First-principles data

Crystal, Space group, Theory, "ΔEg (smallest vertical gap minus band gap, HSE06 with SOC) [eV]", HSE06 energy gap without minus with spin-orbit interaction [eV]
Ba4Hf3O10, I4/mmm, HSE06 with spin-orbit coupling, 0.04, 0.02
BCuHg2Se4, I-4, HSE06 with spin-orbit coupling, 0.00, 0.10
NaAs, P21/c, HSE06 with spin-orbit coupling, 0.04, 0.01
rock-salt PbSe, Fm-3m, HSE06 with spin-orbit coupling, 0.00, 0.57
AgGaTe3Zn, Cm, HSE06 with spin-orbit coupling, 0.00, 0.15
Ge2K2O6Zn, C222_1, HSE06 with spin-orbit coupling, 0.00, 0.00
CdHgO2, C2/m, HSE06 with spin-orbit coupling, 0.04, -0.03
AgAl3As2Te2, P-4m2, HSE06 with spin-orbit coupling, 0.03, 0.07
CdGa4Sb4Se, R3m, HSE06 with spin-orbit coupling, 0.00, 0.24
Ge2SSe, P2_1/m, HSE06 with spin-orbit coupling, 0.11, 0.01
GeH6K2, Fm-3m, HSE06 with spin-orbit coupling, 0.53, 0.00
BaCa2Sb2, P-3m1, HSE06 with spin-orbit coupling, 0.49, 0.11
InSSb, C2/m, HSE06 with spin-orbit coupling, 0.37, 0.07